We ran r2SCAN+U on Cu5FeO8 (copper iron oxide) in P-1 (remark: the magnetic order is undecided) and found that its maximum atomic magnetic moment μ_max is 3.92 μB, its saturation magnetisation μ_0M_s is 0.23 T, its magnitude of the spin polarisation P at the Fermi energy is 85 % and its lowest energy among non-FM spin configurations, referenced to FM is -71 meV per magnetic atom. When GdHfF7 in P21 is calculated with r2SCAN+rVV10 (remark: the magnetic order is undecided), the maximum atomic magnetic moment μ_max is 6.84 μB, the saturation magnetisation μ_0M_s is 0.00 T and the lowest energy among non-FM spin configurations, referenced to FM is 0.0 meV per magnetic atom. When Ti2Cr4Si5 in Ibam is calculated with r2SCAN, the maximum atomic magnetic moment μ_max is 1.24 μB, the saturation magnetisation μ_0M_s is 0.00 T, the magnitude of the spin polarisation P at the Fermi energy is 0.00 % and the lowest energy among non-FM spin configurations, referenced to FM is -23 meV per magnetic atom. When PtCrO4 in Cmmm is calculated with HSE06, the maximum atomic magnetic moment μ_max is 1.74 μB, the saturation magnetisation μ_0M_s is 0.00 T and the lowest energy among non-FM spin configurations, referenced to FM is -2 meV per magnetic atom. When B2 ZnMn is calculated with r2SCAN, the maximum atomic magnetic moment μ_max is 3.82 μB, the saturation magnetisation μ_0M_s is 0.00 T, the magnitude of the spin polarisation P at the Fermi energy is 0.00 % and the lowest energy among non-FM spin configurations, referenced to FM is -27 meV per magnetic atom. When Mn0.50Zn0.50 (alloy, β1, CsCl type, Pm-3m) is measured, the ordered moment is 3.4 μB (for Mn, canted, total Mn moment, neutron diffraction). We ran r2SCAN on ErCoAl intermetallic in Amm2 (remark: 4f moments left out; the magnetic order is undecided) and found that its maximum atomic magnetic moment μ_max is 1.67 μB, its saturation magnetisation μ_0M_s is 0.15 T, its magnitude of the spin polarisation P at the Fermi energy is 24 % and its lowest energy among non-FM spin configurations, referenced to FM is -1 meV per magnetic atom. In experiments on ErCoAl (MgZn2 type, P63/mmc), the saturation moment per atom is 2.77 μB. We ran r2SCAN on quadruple perovskite Ru4Cu3SrO12 and found that its maximum atomic magnetic moment μ_max is 0.94 μB, its saturation magnetisation μ_0M_s is 0.28 T and its magnitude of the spin polarisation P at the Fermi energy is 100 %. We ran r2SCAN on Er2Fe3Ga intermetallic in R-3m (remark: 4f moments left out) and found that its maximum atomic magnetic moment μ_max is 2.53 μB, its saturation magnetisation μ_0M_s is 0.00 T, its magnitude of the spin polarisation P at the Fermi energy is 0.00 % and its lowest energy among non-FM spin configurations, referenced to FM is -80 meV per magnetic atom.